{"compound": "BCl₃ adsorbed on fluorinated bixbyite Y₂O₃(111) with 3.1 bridging F per nm²", "system": "molecularly adsorbed at 0.52 per nm²", "method": "ωB97M-V//r²SCAN+rVV10", "remark": "not checked against measurements", "adsorption energy, defined as E(adsorbate/surface) − E(surface) − E(free adsorbate) [eV]": -3.14}
{"compound": "reaction 2/3 Al(CH3)3(g) + MoO2Cl2(g) → Mo(s) + 2/3 AlCl3(g) + 2 CO(g) + 3 H2(g)", "method": "RPBE//rev-vdW-DF2", "remark": "this method missed its lab check, putting depositions too far uphill", "electronic energy of reaction [eV]": 2.85, "reaction free energy at 200 °C with each gas at 1 bar [eV]": 0.00, "reaction free energy at 300 °C with each gas at 1 bar [eV]": -0.48, "reaction free energy at 400 °C with each gas at 1 bar [eV]": -0.95}
{"compound": "reaction [Sb(C₄H₄O₆)(OH)(H₂O)](aq) ⇌ [Sb(C₄H₃O₆)(OH)]⁻(aq) + H₂O + H⁺(aq)", "system": "ligand, in any protonation state: L-tartrate", "method": "r²SCAN-D4/SMD//B3LYP-D4 with no outer waters and a literature proton hydration energy", "remark": "the same calculation in ωB97M-V/SMD missed its lab check; the method's mean absolute error on like measurements is 4.0 log units", "acid dissociation constant (pKa) at 25 °C": 3.6}
{"compound": "Mg₄BaSi₃", "space_group": "P4/mmm", "system": "r2SCAN-optimized geometry", "method": "r²SCAN + SOC", "ballistic conductance per unit area across the (001) plane [×10¹⁵ S/m²]": 0.0481, "ballistic conductance per unit area across the (100) plane [×10¹⁵ S/m²]": 0.0669, "ballistic conductance per unit area across the (110) plane [×10¹⁵ S/m²]": 0.0707, "ballistic conductance per unit area across the (101) plane [×10¹⁵ S/m²]": 0.0671, "ballistic conductance per unit area across the (111) plane [×10¹⁵ S/m²]": 0.0691}
{"compound": "alpha-quartz silicon dioxide", "system": "Cd at the Si position (Cd(Si)), net magnetization 1 μB (q = -1), 0 μB (q = -2)", "method": "DFT-r2SCAN", "ΔQ (-1/-2) [amu^½ Å]": 1.95, "largest single-atom relaxation between charge states -1 and -2 [Å]": 0.19}
{"compound": "bare Ru(0001)", "system": "dicarbonyl(cyclopentadienyl)cobalt adsorbed on a full inhibitor layer of bis(dimethylamino)dimethylsilane (bound by SiMe2(NMe2)2 → SiC6H17N2* + ½ H2; 1.9 per nm²), less one molecule per cell,, 1.57 nm² cell, gas at 10 Pa", "method": "transition-state theory on rev-vdW-DF2//r²SCAN+rVV10", "remark": "not checked against measurements; with estimated vibrations", "log10(equilibrium coverage) of the molecularly adsorbed species at 250 °C, as a fraction of sites and with reactions neglected": 0.0}
{"compound": "gas-phase dissociative ionization e⁻ + SiH3(NEtMe) → SiH3⁺ + NEtMe + 2 e⁻", "method": "B2GP-PLYP-D3(BJ)//ωB97X-D3(BJ)", "remark": "not checked against measurements", "thermochemical threshold at 0 K [eV]": 11.78}
{"compound": "gaseous LaMe2", "system": "name: dimethyllanthanum", "method": "binary-encounter-Bethe (BEB) theory on Hartree-Fock orbitals with an ωB97M-V threshold", "remark": "not checked against measurements; Hartree-Fock's electronic state may differ from DFT's", "Maxwellian electron-impact ionization rate coefficient at Te = 2 eV [m³/s]": 3.9e-15, "Maxwellian electron-impact ionization rate coefficient at Te = 3 eV [m³/s]": 1.4e-14, "Maxwellian electron-impact ionization rate coefficient at Te = 5 eV [m³/s]": 4.5e-14, "Maxwellian electron-impact ionization rate coefficient at Te = 10 eV [m³/s]": 1.4e-13}